DFT results

Formula  Space group  System  Theory  Remark  Result
vapor-phase ligand metathesis of MoO$_{2}$I$_{2}$ with BH$_{3}$ giving MoH(O)$_{2}$I and BH$_{2}$I  -  -  PW6B95-D3(BJ)//ωB97X-D3(BJ)  not checked against measurements  reaction enthalpy at 298 K 62.3 kJ/mol
indium gallium zinc oxide  R3m  Al$_{Zn}$  HSE06 + a hydrogenic model with r2SCAN's band mass  the host's gap may be too narrow; this method missed its lab check  transition level above valence band (+1/0) 3.01 eV; transition level below conduction band (+1/0) 0.03 eV
gaseous c-C5HF7  -  name: 1,3,3,4,4,5,5-heptafluorocyclopentene  PBE0-D3(BJ)//ωB97X-D3(BJ)  -  vertical ionization energy 11.55 eV; adiabatic ionization energy 11.06 eV
alpha-quartz silicon dioxide  P3$_{2}$21  (B$_{Si}$ + Cu$_{i}$) complex, charge +1, spin 1/2, about C1 symmetry, nucleus: Cu with 3 O at 1.84 to 2.00 Å and 1 B at 2.53 Å, part of the defect and with the most spin  PBEsol on HSE06 geometries  transition-metal guests' couplings missed their lab check; much of the isotropic part may be the PAW potential's error; the orbital term is left out, and may be large  isotropic ⁶³Cu hyperfine coupling a 93.3 MHz
ZnEt2 adsorbed on hydroxylated monoclinic HfO2(-111), with 2.3 terminal OH, 2.3 bridging OH and 2.3 H2O per nm²  -  molecularly adsorbed at 0.76 per nm²  r2SCAN+rVV10  -  shortest bond from adsorbate Zn to surface O 2.19 Å; largest change in Zn-C bond length on adsorption 0.055 Å
the gas-phase dissociative ionization e⁻ + HfCl(NMe2)3 → Hf(NMe2)3 + Cl⁺ + 2 e⁻  -  -  r2SCAN-D4//ωB97X-D3(BJ)  not checked against measurements  thermochemical threshold energy at 0 K 18.67 eV
a-GaZnO (Ga:Zn = 1:1)  -  Zn atom (bonded to 4 O; 2.80 Å from the defect) at interstitial H (charge -1; as a hydroxyl; nearest metals Ga at 2.3 Å, Zn at 2.5 Å, Zn at 2.8 Å, Zn at 2.9 Å and Zn at 3.0 Å)  r2SCAN meta-GGA  not checked against measurements; a learned potential made the glass; metals trap two of the electrons, and in HSE06 such forms are almost never as stable as charge +1; includes a lasting rearrangement of the glass; without the cell's charged background, about 0.2 eV higher per unit of positive charge; with the core hole its sign may differ  initial-state Zn 1s binding-energy shift (relative to its element's mean in the defect-free film) -0.29 eV; initial-state Zn 1s binding-energy shift (relative to the same atom without the defect) 0.18 eV
sinoite (disilicon dinitride oxide)  -  (V$_{N}$ + V$_{Si}$) complex, charge 0, spin 1/2, about C1 symmetry, nucleus: Si with 1 O at 1.63 Å and 3 N at 1.72 to 1.73 Å, 3.71 Å from the atom with the most spin  DD-PBE0 on HSE06 geometries  the isotropic part lacks core polarization  isotropic ²⁹Si hyperfine coupling a 1.42 MHz; axial ²⁹Si hyperfine coupling b (A∥ = a + 2b) -0.26 MHz
P21/c ZrO$_{2}$ with 12.5% of the cations replaced by Tm, charge-balanced by O vacancies at 3.12% site concentration  -  zero pressure, one Zr$_{28}$Tm$_{4}$O$_{62}$ SQS  r2SCAN+rVV10  -  mean Bader charge of Tm 2.21 e; mean Bader charge of Zr 2.67 e; mean Bader charge of O -1.35 e
SiF3 adsorbed on hydroxylated α-Al2O3(0001), with 15.3 bridging OH per nm²  -  coverage 0.73 per nm², intact  r2SCAN+rVV10  not checked against measurements  adsorption energy (negative if bound) -0.99 eV
gas-phase reaction MoCl4(thf)2 → MoCl4(thf) + THF  -  thf: tetrahydrofuran  a collision-limit estimate on ωB97M-V//PBE0-D3(BJ)  not checked against measurements  log10 of an upper bound on the high-pressure rate constant in s⁻¹ (200 °C) 12.3
an isolated pair of neutral Zn and Te atoms  -  lowest electronic state found, classical scattering by the repulsive part of the potential, Zn striking Te at rest, by laboratory energy  scalar-relativistic r2SCAN  not checked against measurements  nuclear stopping cross section (at 151 eV) 298 eV Å²; nuclear stopping cross section (at 454 eV) 579 eV Å²; nuclear stopping cross section (at 1512 eV) 1080 eV Å²; nuclear stopping cross section (at 4537 eV) 1710 eV Å²
gaseous Si(O)H⁺  -  rearranged, cation of: hydridooxosilicon  ωB97M-V//ωB97X-D3(BJ)  -  ground-state spin multiplicity 1
reaction RuO* → Ru* + O* on Ru/Si-terminated CsCl-type RuSi(110)  -  -  rev-vdW-DF2  this method missed its lab check  activation barrier from the adsorbed reactant 0.68 eV
rearranged form of bare β-Ga2O3(010), after replacing 10.2 O per nm² by S  -  reaction O(surface) + H2S(g) → S(surface) + H2O(g), simulation cell with a 1.37 nm² cross-section parallel to the surface  r2SCAN+rVV10  not checked against measurements; a rebuilt layer, which a real surface needn't reach  mean reaction energy (from zero up to this coverage) -0.55 eV; mean reaction energy (from 7.3 per nm² up to this coverage) 0.06 eV
two-atom system of uncharged Nb and Ag in free space  -  lowest-lying state found, unrestricted orbitals  scalar-relativistic r2SCAN  -  net number of unpaired spins (0.3 Å apart) 0.00; net number of unpaired spins (0.35 Å apart) 4; net number of unpaired spins (0.4 Å apart) 0.00; net number of unpaired spins (0.5 Å apart) 6; net number of unpaired spins (0.6 Å apart) 4; net number of unpaired spins (0.7 Å apart) 4
CO adsorbate on TaSi$_{2}$(10$\bar{1}$2), Si-terminated  -  -  optB88-vdW//rev-vdW-DF2  the same calculation in rev-vdW-DF2 missed its lab check  adsorption energy (negative if bound) -1.38 eV; formation energy (against CH4(g), H2O(g) and H2(g)) 1.25 eV
reaction RuO(dmpd)* → RuO* + dmpd* on Ru(0001)  -  dmpd: 2,4-dimethylpentadienyl  r2SCAN+rVV10//rev-vdW-DF2  the same calculation in rev-vdW-DF2 missed its lab check; the barrier may be far too high, as the path may not begin at the reactant's lowest pose; an earlier saddle may be higher  activation barrier from the adsorbed reactant 1.10 eV
otherwise H-covered Si0.75Ge0.25(001)-2×1  -  reaction Cl* + H* → HCl(g) (recombinative desorption) at neighbouring atoms of two dimers in one row (Si-Cl and Si-H), 2.41 nm² cell  r2SCAN+rVV10  not checked against measurements; one random arrangement of the alloy  reaction energy (to the separated products) 3.19 eV; reaction energy (to the adsorbed products, before desorption) 3.16 eV; desorption energy of the gaseous product 0.02 eV
Cl atom loss from gaseous BCl$_{2}$(AsH$_{3}$) upon electron attachment, with rearrangement of the BCl(AsH$_{3}$)⁻ fragment  -  -  PBE0-D3(BJ)//ωB97X-D3(BJ)  not checked against measurements  thermochemical threshold energy at 0 K 0.83 eV
H atom transfer from adsorbed CHNH to the Si-terminated NiSi$_{2}$(111) surface, leaving HCN*  -  -  rev-vdW-DF2  not checked against measurements  reaction energy (each species adsorbed separately) 0.39 eV
the reaction CH2CHCH2* → CH2CCH2* + H* on Si-terminated IrSi(011) (axes b < a < c)  -  -  harmonic transition-state theory on optB88-vdW//rev-vdW-DF2  the same calculation in rev-vdW-DF2 missed its lab check on barriers  log10 of the forward rate constant in s⁻¹ (200 °C) -0.8; log10 of the forward rate constant in s⁻¹ (300 °C) 1.7; log10 of the forward rate constant in s⁻¹ (400 °C) 3.5; log10 of the backward rate constant in s⁻¹ (300 °C, per site at unit coverages) 7.3
F at the Σ7(321)[$\bar{1}$11] symmetric tilt GB in fcc Rh  -  on Rh sites, solute coverage 3.7 atoms/nm²  LAK + Landauer transport  the same calculation in r2SCAN missed its lab check on pure metals' clean boundaries; the solute changed the boundary's structure; may not be converged  specific resistance added to the clean boundary's 0.104 fΩ m²; specific resistance 0.598 fΩ m²; mean electron reflection probability 58.2 %; Landauer conductance per area 0.9724 ×10¹⁵ S/m²
cubic diamond (carbon)  -  Si$_{i}$, charge-neutral, N↑ − N↓ = 2  r2SCAN + T-matrix  not checked against measurements; leaves out scattering by the defect's spin or reorientation  resonant phonon-scattering frequency 9.2 THz